Simulation summary

Rb2MoF6 (P-3m1, trigonal) was studied in r2SCAN+U, where its electron mass (in the ab plane) equals 24 m_e and its electron mass (along c) equals 8.0 m_e.
Sc3Ni2Sn4 (C2/m, monoclinic) was studied in r²SCAN, where its reflectance (450 nm) equals 50 %, its reflectance (550 nm) equals 49 %, its reflectance (633 nm) equals 48 % and its reflectance (650 nm) equals 48 %.
Within r²SCAN, Zr5Ni (Cm, monoclinic) is found to have a width of hyperbolic range of 0.00 eV and a mean interband ε2 from 800 to 2500 nm of 55.
CaLa3Zn3 (Cmmm, orthorhombic) was studied in r²SCAN, where its colour CIELAB (L*) equals 84, its colour CIELAB (a*) equals -1, its colour CIELAB (b*) equals 3 and its colour CIELAB (C*) equals 4.
Within r²SCAN, La2Au2Al3 (C2/m, monoclinic) is found to have an electrons per atom (filled shells, Al 3p) of 2.2 and a band centre from the Fermi level (filled shells, Al 3p) of -2.78 eV.
Within r²SCAN, Rh3AuB (R-3m, rhombohedral) is found to have a computed band gap with spin-orbit coupling of 0.00 eV.
BaAg3Si (P4/nmm, tetragonal) was studied in r²SCAN, where its electrons per atom (filled shells, Ba 5p) equals 6.0, its band centre from the Fermi level (filled shells, Ba 5p) equals -14.12 eV, its electrons per atom (filled shells, Ag 4d) equals 9.8, its band centre from the Fermi level (filled shells, Ag 4d) equals -5.34 eV, its electrons per atom (filled shells, Si 3p) equals 3.6 and its band centre from the Fermi level (filled shells, Si 3p) equals -2.91 eV.
CaSn3Se4 (Pm, monoclinic) was studied in r2SCAN+rVV10, where its nearest neighbours (Sn–Se) equals 2.74 Å and its nearest neighbours (Ca–Se) equals 2.90 Å.
BaGa2Bi2 (I4/mmm, tetragonal) was studied in r2SCAN+rVV10, where its colour CIELAB (L*) equals 78, its colour CIELAB (a*) equals -4, its colour CIELAB (b*) equals -5 and its colour CIELAB (C*) equals 6.
Within r²SCAN, La2Al3Ge4 (Cmce, orthorhombic) is found to have a states at the Fermi level of 0.31 per eV per atom.
Within r²SCAN, Ba2Zn3Ga4Ge (P-4m2, tetragonal) is found to have a quadrupole coupling size (Ge) of 39.5 MHz and a highest NQR line (Ge) of 6.58 MHz.
Ni2ZrSi (Cmcm, orthorhombic) was studied in r²SCAN, where its unscreened plasma energy of free electrons equals 3.54 eV, its least unscreened plasma energy over polarisations equals 2.71 eV, its lowest plasmon equals 18.46 eV, its plasmonic quality −ε1/ε2 at 633 nm equals 0.01, its sunlight absorbed by an opaque piece equals 44 % and its daylight through a 10 nm film equals 22 %.
Within r2SCAN+U, BiMg30MnO32 (P4/mmm, tetragonal) is found to have a nearest neighbours (Mg–O) of 1.86 Å, a nearest neighbours (Mn–O) of 2.15 Å and a nearest neighbours (Bi–O) of 2.30 Å.
Tl3Ga9O2S13 (P-6) was studied in r²SCAN, where its formation energy equals -0.96 eV per atom.
NaAg7Cl12 (Im-3) was studied in HSE06, where its computed gap of one spin equals 3.64 eV.
Within r²SCAN, Hf2NbPt (P4/mmm, tetragonal) is found to have a shear modulus of 51.1 GPa, a Young's modulus of 139 GPa, a Poisson ratio of 0.36, a density of 14.2 g/cm³, a hydrostatic bulk modulus of 163 GPa and a universal anisotropy index of 2.0.